Calculated properties

| Formula | Symmetry | Case | Theory | Remark | Result |
|---|---|---|---|---|---|
| MgZnO2 | Pmc21 | Nb on Zn's site, an ordered alloy | r²SCAN | - | net atomic charge of Nb from Bader analysis, defect charge state +3 2.74 e; net atomic charge of Nb from Bader analysis, defect charge state +2 2.36 e; net atomic charge of Nb from Bader analysis, defect charge state +1 1.91 e |
| quartz-type germania | - | interstitial Ga, in the lowest-energy configuration along its migration path | r²SCAN | a rival form or path lies close; not checked against measurements | minimum principal component of the elastic dipole tensor, charge state +3, Fermi level at the valence band maximum (positive for expansion) -0.8 eV; intermediate principal component of the defect elastic dipole in charge state +3, Fermi energy at the valence-band maximum, positive for a defect that expands the host -0.3 eV; largest principal elastic dipole component, q = +3, Fermi level referenced to and set at the VBM (positive sign for lattice dilation) 3.1 eV |
| short-circuited Mo(110)/ZrO2(001)/Mo(110) capacitor with a polar Pca2_1 film | - | 8 cation planes thick, bcc Mo strained to fit the film, abrupt single-domain model, polarization counted from cubic fluorite, with 1/2 H added for each outermost cation at its top interface, polarized away from the top interface, planes counted from the interface that the polarization points away from | r2SCAN+rVV10 | not checked against measurements | average atoms-in-molecules (AIM) charge per cation in cation layer 1 2.50 e; average atoms-in-molecules (AIM) charge per cation in cation layer 2 2.68 e; average atoms-in-molecules (AIM) charge per cation in cation layer 3 2.68 e; average atoms-in-molecules (AIM) charge per cation in cation layer 4 2.68 e; average atoms-in-molecules (AIM) charge per cation in cation layer 5 2.68 e; average atoms-in-molecules (AIM) charge per cation in cation layer 6 2.68 e |
| amorphous multicomponent oxide with In, Ga and Zn cations in a mole ratio of 1:1:4 | - | O atom (bonded to 1 Ga and 3 Zn; 2.76 Å from the defect) at an O vacancy (charge +2; the missing O was bonded to 1 Ga and 2 Zn; nearest metals Zn at 2.1 Å, Zn at 2.3 Å, Ga at 2.9 Å, Zn at 3.1 Å and Zn at 3.2 Å) | r²SCAN | not checked against measurements; a learned potential made the glass; without the cell's charged background, about 0.2 eV higher per unit of positive charge; with the core hole its sign may differ | O 1s BE shift (initial state only) vs. mean O BE of the defect-free film 0.38 eV; O 1s binding energy shift in the initial-state approximation, relative to the same atom without the defect 0.25 eV |
| LiF(100) facet | - | ligand transfer F* + BCl3 → Cl* + BFCl2, which hands Cl to a top Li atom (originally bonded to 5 F), surface unit cell of 1.18 nm² | r2SCAN+rVV10 | this method missed its lab check on barriers; a lower path may exist; a more strongly bound state lies off this path; the saddle may be that of another motion | Ea,overall (largest rise from any state to a later one, incl. desorption) 0.54 eV |
| clean (2×2)-reconstructed InP(111)A surface | - | reaction H2S(g) → SH* + H* (dissociative adsorption; SH goes to the In atom and H to the P atom) at two bonded surface atoms (bare In and bare P), surface cell area 1.80 nm² | rev-vdW-DF2//r2SCAN+rVV10 | not checked against measurements | adsorption energy of the reactant before it reacts (negative values mean binding) -0.37 eV; E_rxn (product vs. separated reactants) -0.83 eV |
| clean Rh(111) | - | ordered monolayer of the amine C10H6F17N (R-NH2 → RNH2*, R = 1H,1H,2H,2H-perfluorodecyl), 3.22 × 10¹⁴ molecules/cm², 2 per cell | rev-vdW-DF2 | - | count of tail torsion angles in the gauche state 0 per cell; average number of bonds to the surface 1 per molecule; mean N_ads–Rh_surf bond length 2.15 angstrom |
| gas-phase ligand-exchange reaction SiH(CH3)3 + SiH4 → SiH2(CH3)2 + SiH3CH3 | - | - | CCSD(T)//ωB97X-D3(BJ) | not checked against measurements | heat of reaction ΔH at 298 K 4.8 kJ/mol |
| O dangling bond attached through one Si back-bond near the SiO2/Si(110) interface | - | 5.7 Å into the amorphous SiO2 from interface 1, total charge 0, reaction: O-H + H′2 → O-H′ + HH′ | r2SCAN + transition-state theory with a kT/h prefactor | one path at one site in one model; the same calculation in HSE06 missed its lab check | log10 of the zero-point-energy-corrected forward reaction frequency in Hz (s⁻¹) at 125 °C -21.0; log10 of the zero-point-energy-corrected forward reaction frequency in Hz (s⁻¹) at 400 °C -6.9; log10 of the ZPE-corrected reverse rate constant in s⁻¹ at 125 °C -21.1; log10 of the ZPE-corrected reverse rate constant in s⁻¹ at 400 °C -7.0 |
| V_N–2F complex near the SiO2/GaN(1-100) interface | - | 0.5 angstroms inside the GaN from interface 1 | HISS | one site in one model; includes a wider rearrangement of the stack; the carrier is trapped on other atoms nearby; not checked against measurements | binding energy of 2 F relative to free atoms (positive = bound), in charge state 0 before and after 9.50 eV |
| gas-phase oxidative addition Mo(EtCp)2 + CH4 → MoH(EtCp)2(CH3) | - | - | ωB97X-D3(BJ) | - | singlet TS entropy relative to isolated reactants (T = 298 K, p = 1 bar) -169.8 J/(mol K); ΔE_ZPE (singlet TS minus separated reactants) 4.8 kJ/mol |
| a-SiO2 at a surface coverage of 4.1 OH/nm² | - | reaction O-H* + Si3H8 → O-SiH2(SiH3)* + SiH4 (first ligand exchange), 1.45 nm² surface cell | transition-state theory on HSE06-D3(BJ)//r2SCAN+rVV10 with a ωB97M-V cluster correction | r2SCAN+rVV10 missed its lab check on barriers; one patch of a glass that a learned potential made | decadic logarithm of the unimolecular rate constant (s⁻¹) for reaction of the adsorbed complex at 300 °C -4.8; decadic logarithm of the unimolecular rate constant (s⁻¹) for reaction of the adsorbed complex at 400 °C -2.3 |